DFT results

## WTeO6 (P4mm)
PBEsol results
remark: doubtful
hole conductivity effective mass (directional harmonic mean): 1.440 m0

## Ta₂O₅ (Pbam), sheared by +2.4% between the [100] and [010] axes
PBE results
remark: doubtful
hole conductivity effective mass (directional harmonic mean): 5.659 m0